First-principles data

r2SCAN run on cubic Ni2Al [No. 227], on the lattice of Ni2In finished: mean nearest-neighbor separation = 2.572 Å, mean distance d_avg of the 16 nearest atoms from the Al site = 2.884 Å
PET-OMat-S (machine-learned potential) run on InGaMgO4 [Imma] (remark: without LO-TO splitting) finished: highest optical phonon frequency at Γ = 609 cm-1
PET-MAD-S 1.6+D3(BJ) (machine-learned potential) run on NaLi3H4Se4 [C2] finished: E_f = -0.71 eV per atom
M05-2X run on monoclinic LaAuSe2 [No. 12], -1% biaxial strain in the (001) plane finished: theoretical E_g^dir = 4.450 eV
PBEsol run on orthorhombic CaMg2Te3 [No. 71] finished: directionally averaged hole effective mass (harmonic mean) = 0.305 m_e, shear modulus (VRH average) = 27.74 GPa, modulus of elasticity (Hill average) = 69.32 GPa, ν (Hill average) = 0.249, v_L (polycrystal) = 4.197 km/s
r2SCAN run on cubic VRuP [No. 216] (remark: without LO-TO splitting) finished: highest optical phonon frequency at Γ = 318 cm-1
SG4 run on ZrMoN [P4/nmm] finished: D(E) averaged from about 0.2 eV below to about 0.2 eV above E_F = 0.436 states/eV per atom, shear modulus (VRH average) = 146.2 GPa, modulus of elasticity (Hill average) = 370.3 GPa, elastic tensor component C11 = 467.2 GPa, elastic tensor component C12 = 163.0 GPa, elastic tensor component C13 = 158.7 GPa
SevenNet-l3i5 (machine-learned potential) run on tetragonal CaAl2Te4 [No. 125] finished: bulk modulus = 26 GPa
r2SCAN run on Ta3AlC2 MAX phase, +1% uniaxial strain along [1-100] finished: lattice parameter a = 3.109 Å, cell length c = 19.15 Å, density = 12.38 g/cc, mean nearest-neighbor separation = 2.302 Å, shortest C–X distance (X in the first shell) = 2.187 Å, longest C–neighbour distance in the first coordination sphere = 2.221 Å; vs measured: unstrained Ta3AlC2 (P63/mmc): a = 3.09, c = 19.16 Å, density 12.2 g/cm³ (theoretical density from lattice parameters)
rigid-ion Morse (force field) run on orthorhombic C2S [No. 70] (remark: without LO-TO splitting) finished: highest optical phonon frequency at Γ = 926 cm-1
AM05 run on HfZrAl [Pm] (remark: doubtful: it includes the strain energy of another functional's geometry) finished: alloy formation enthalpy from the P-62m parent compounds Zr2Al and Hf2Al = 10.14 meV atom⁻¹
HSE06 run on monoclinic Y4InGa3Se2 [No. 6] finished: theoretical bandgap energy = 0.00 eV